Calculated properties

At the ωB97M-V/SMD//B3LYP-D4 with no outer waters level, aqueous [HfCl3(OH)2(H2O)]⁻ (octahedral, singlet) shows a HOMO energy of -9.660 eV, a lowest unoccupied molecular orbital (LUMO) energy (state may be diffuse) of 0.606 eV, a continuum-model energy of solvation of -265.1 kJ mol⁻¹ and a total dipole moment (COM origin) of 6.42 D.
At the ωB97M-V/SMD//B3LYP-D4 with no outer waters level, [WO(C4H4O6)(OH)2(H2O)] in aqueous solution (distorted octahedral, singlet, ligand bound by 1 alcohol O and 1 carboxyl O, protonated at alcohol O and carboxyl O; ligand, in any protonation state: L-tartrate) shows a HOMO energy of -10.450 eV, a lowest unoccupied molecular orbital (LUMO) energy (state may be diffuse) of -0.091 eV, a continuum-model energy of solvation of -171.5 kJ mol⁻¹ and a μ of 14.78 D.
According to ωB97M-V/SMD//B3LYP-D4 with no outer waters, [FeF4]2- (solvent: water) (distorted tetrahedral, quintet) has a HOMO energy of -7.343 eV, a lowest unoccupied molecular orbital (LUMO) energy (state may be diffuse) of 0.996 eV, a continuum-model energy of solvation of -884.5 kJ mol⁻¹ and a total dipole moment (COM origin) of 0.02 D.
At the ωB97M-V/SMD//B3LYP-D4 with no outer waters level, [MoO2(C2H3O2)(C2H4O2)(OH)(H2O)] in aqueous solution (distorted octahedral, singlet, ligand bound by 2 carboxyl O, protonated at carboxyl O; ligand, in any protonation state: acetate) shows a HOMO energy of -10.495 eV, a lowest unoccupied molecular orbital (LUMO) energy (state may be diffuse) of -0.281 eV, a continuum-model energy of solvation of -134.2 kJ mol⁻¹ and a μ of 15.22 D.
According to ωB97M-V/SMD//B3LYP-D4 with no outer waters, [Co(SO4)2(H2O)4]2- (solvent: water) (octahedral, quartet, ligand bound by 2 sulfuryl O; ligand, in any protonation state: sulfate) has a HOMO energy of -9.560 eV, a lowest unoccupied molecular orbital (LUMO) energy (state may be diffuse) of 0.728 eV, a continuum-model energy of solvation of -837.8 kJ mol⁻¹ and a total dipole moment (COM origin) of 16.69 D.
According to ωB97M-V/SMD//B3LYP-D4 with no outer waters, NH4⁺(aq) (singlet) has a HOMO energy of -17.940 eV, a lowest unoccupied molecular orbital (LUMO) energy (state may be diffuse) of 1.040 eV, a continuum-model energy of solvation of -344.5 kJ mol⁻¹ and a total dipole moment (COM origin) of 0.00 D.
According to ωB97M-V/SMD//B3LYP-D4 with no outer waters, aqueous [Ta(HCO3)(OH)4(H2O)] (distorted octahedral, singlet, ligand bound by 1 O, protonated at O; ligand, in any protonation state: carbonate) has a HOMO energy of -10.803 eV, a lowest unoccupied molecular orbital (LUMO) energy (state may be diffuse) of 0.630 eV, a continuum-model energy of solvation of -198.9 kJ mol⁻¹ and a μ of 16.67 D.
At the ωB97M-V/SMD//B3LYP-D4 with no outer waters level, the Cu(C3H2O4)2(H2O)³⁻ ion in water solution (T-shaped, singlet, ligand bound by 2 carboxyl O; ligand, in any protonation state: malonate) shows a HOMO energy of -8.153 eV, a lowest unoccupied molecular orbital (LUMO) energy (state may be diffuse) of 0.922 eV, a continuum-model energy of solvation of -1499.5 kJ mol⁻¹ and a total dipole moment (COM origin) of 11.78 D.
At the ωB97M-V/SMD//B3LYP-D4 with no outer waters level, [RuO(H2O)5]²⁺(aq) (S = 1 state in an octahedral environment) shows a HOMO energy of -9.931 eV, a lowest unoccupied molecular orbital (LUMO) energy (state may be diffuse) of -0.830 eV, a continuum-model energy of solvation of -1058.1 kJ mol⁻¹ and a total dipole moment (COM origin) of 15.34 D.
At the ωB97M-V/SMD//B3LYP-D4 with no outer waters level, aqueous [Si(C3H5O3)(OH)3] (tetrahedral, singlet, ligand bound by 1 alcohol O, protonated at carboxyl O; ligand, in any protonation state: L-lactate) shows a HOMO energy of -10.684 eV, a lowest unoccupied molecular orbital (LUMO) energy (state may be diffuse) of 0.687 eV, a continuum-model energy of solvation of -66.3 kJ mol⁻¹ and a μ of 3.62 D.
According to ωB97M-V/SMD//B3LYP-D4 with no outer waters, [Ga(C2O4)(OH)(H2O)3] in aqueous solution (octahedral, singlet, ligand bound by 2 carboxyl O; ligand, in any protonation state: oxalate) has a HOMO energy of -10.080 eV, a lowest unoccupied molecular orbital (LUMO) energy (state may be diffuse) of 0.443 eV, a continuum-model energy of solvation of -290.5 kJ mol⁻¹ and a μ of 22.94 D.
According to ωB97M-V/SMD//B3LYP-D4 with no outer waters, [TeCl3(OH)(H2O)] in aqueous solution (singlet complex with a distorted square-pyramidal structure) has a HOMO energy of -9.968 eV, a lowest unoccupied molecular orbital (LUMO) energy (state may be diffuse) of -0.342 eV, a continuum-model energy of solvation of -94.1 kJ mol⁻¹ and a μ of 8.05 D.
At the ωB97M-V/SMD//B3LYP-D4 with no outer waters level, [Ge(HO2)(OH)4]⁻ dissolved in water (trigonal bipyramidal, singlet, ligand bound by 1 O, protonated at O; ligand, in any protonation state: peroxide) shows a HOMO energy of -9.418 eV, a lowest unoccupied molecular orbital (LUMO) energy (state may be diffuse) of 0.732 eV, a continuum-model energy of solvation of -286.9 kJ mol⁻¹ and a total dipole moment (COM origin) of 3.21 D.
At the ωB97M-V/SMD//B3LYP-D4 with no outer waters level, the aqueous species Cr(SO4)(H2O)5⁺ (octahedral, quartet, ligand bound by 1 sulfuryl O; ligand, in any protonation state: sulfate) shows a HOMO energy of -10.387 eV, a lowest unoccupied molecular orbital (LUMO) energy (state may be diffuse) of -0.097 eV, a continuum-model energy of solvation of -598.2 kJ mol⁻¹ and a total dipole moment (COM origin) of 31.38 D.
According to ωB97M-V/SMD//B3LYP-D4 with no outer waters, aqueous [GeF5(H2O)]⁻ (octahedral, singlet) has a HOMO energy of -12.244 eV, a lowest unoccupied molecular orbital (LUMO) energy (state may be diffuse) of 0.716 eV, a continuum-model energy of solvation of -299.1 kJ mol⁻¹ and a total dipole moment (COM origin) of 8.26 D.
At the ωB97M-V/SMD//B3LYP-D4 with no outer waters level, [Ru(CH2N4)(OH)(H2O)4]²⁺(aq) (octahedral, doublet, ligand bound by 1 ring N, protonated at ring N; ligand, in any protonation state: tetrazolate) shows a HOMO energy of -9.719 eV, a lowest unoccupied molecular orbital (LUMO) energy (state may be diffuse) of -0.939 eV, a continuum-model energy of solvation of -858.4 kJ mol⁻¹ and a total dipole moment (COM origin) of 4.71 D.